DFT results

Calculations on a surface Si atom (bonded to 2 O and C, and to Cl of the adsorbate; 1.9 Å below the adsorbate-free surface's top heavy atom) beside reacted atomic Cl (bonded to the surface, from which CH3 came loose) on amorphous SiO<sub>2</sub> with 4.1 Si-CH<sub>3</sub> groups/nm² (coverage 0.69 per nm²) with r2SCAN+rVV10 (remark: one small patch, and a learned potential made the glass; other products may be lower) yield a shortest Si-O bond distance of 1.62 Å, a maximum Si–O bond length of 1.63 Å, an interatomic distance between bonded Si and C atoms of 1.83 Å and a Si(surface)-Cl(adsorbate) bond distance of 2.05 Å.